{"compound": "CsK2CdF5", "space_group": "Immm, no. 71", "method": "DFT (PBEsol)", "remark": "doubtful", "orientationally averaged effective hole mass (harmonic average) [m0]": 1.864}
{"compound": "BaPbCl4", "space_group": "P4/mmm, no. 123", "method": "rSCAN", "orientationally averaged effective hole mass (harmonic average) [m0]": 1.513}
{"compound": "ordered Ba3Mo0.5W0.5O6", "space_group": "R-3, no. 148", "method": "DFT (r2SCAN)", "remark": "doubtful", "orientationally averaged effective hole mass (harmonic average) [m0]": 4.028}
{"compound": "OsGe", "space_group": "P2_13, no. 198", "method": "hybrid DFT (HSE06)", "orientationally averaged effective hole mass (harmonic average) [m0]": 0.756, "median energy of optical transitions [eV]": 4.334}